Calculated properties

crystal & space group & system & method & remark & result \\
\hline
HfTiBi & No. 62 & - & hybrid DFT (HSE06) & - & average DOS within approximately ±0.4 eV of the Fermi level 0.499 states/eV per atom \\
Zr₂Ti₂VN₅ & No. 160 & - & DFT-LDA & - & average DOS within approximately ±0.4 eV of the Fermi level 0.483 states/eV per atom \\
HfNbNiGe₂ & No. 12 & - & r2SCAN+rVV10 & - & average DOS within approximately ±0.4 eV of the Fermi level 0.472 states/eV per atom \\
SrYNi2Ge4 & C2 & Ba substituting for Sr, 1 in 4 & hybrid DFT (HSE06) & - & average DOS within approximately ±0.4 eV of the Fermi level 0.310 states/eV per atom \\
Nb₃ReSe₈ & - & two-dimensional (2D) nanosheet & hybrid DFT (HSE06) & doubtful: the cell isn't fully relaxed & average DOS within approximately ±0.4 eV of the Fermi level 0.079 states/eV per atom; near-EF spin polarization -11.99 %; highest spin moment of any atom 0.668 μ_B \\
Mg₂TiSn & No. 123 & neutral nitrogen in an interstitial position, 32-atom simulation cell & DFT (PBEsol) & - & average DOS within approximately ±0.4 eV of the Fermi level 0.709 states/eV per atom \\
Ti₃Nb₃Ir₂ & No. 155 & neutral niobium monovacancy, 32-atom simulation cell & DFT (r2SCAN) & - & average DOS within approximately ±0.4 eV of the Fermi level 0.869 states/eV per atom \\
Mo2WAl & P4/mmm & - & optB88-vdW & - & average DOS within approximately ±0.4 eV of the Fermi level 0.930 states/eV per atom \\
Sc₆CuTe₂ & No. 189 & - & AM05 & - & average DOS within approximately ±0.4 eV of the Fermi level 1.153 states/eV per atom \\
IrCo₆Ni & No. 187 & - & HSEsol & doubtful: the run may have ended in a false, metastable or unconverged electronic or spin state & average DOS within approximately ±0.4 eV of the Fermi level 0.449 states/eV per atom; near-EF spin polarization -52.40 %; highest spin moment of any atom 2.090 μ_B \\
MnNiSe₂ & No. 164 & neutral argon in an interstitial position, 36-atom simulation cell & r2SCAN+rVV10 & doubtful & average DOS within approximately ±0.4 eV of the Fermi level 0.249 states/eV per atom; near-EF spin polarization 15.02 %; highest spin moment of any atom 4.351 μ_B \\
TiIrCuAl & No. 216 & neutral titanium-on-aluminum antisite defect, 32-atom simulation cell & r2SCAN+SOC & - & average DOS within approximately ±0.4 eV of the Fermi level 0.596 states/eV per atom \\
Ta2V3W & R-3m & neutral Ta-on-V antisite, 24-atom cell & mBEEF & - & average DOS within approximately ±0.4 eV of the Fermi level 0.704 states/eV per atom \\
SrMg₂Rh₂ & No. 139 & neutral hydrogen in an interstitial position, 25-atom simulation cell & DFT (PBEsol) & - & average DOS within approximately ±0.4 eV of the Fermi level 0.423 states/eV per atom \\
Sc₃Rh₂Al & No. 123 & neutral rhodium monovacancy, 24-atom simulation cell & DFT (r2SCAN) & - & average DOS within approximately ±0.4 eV of the Fermi level 0.549 states/eV per atom \\
ζ′-Au₅Sn & - & rhenium-for-tin substitution, on 1 of 4 sublattice sites & hybrid DFT (HSE06) & - & average DOS within approximately ±0.4 eV of the Fermi level 0.335 states/eV per atom \\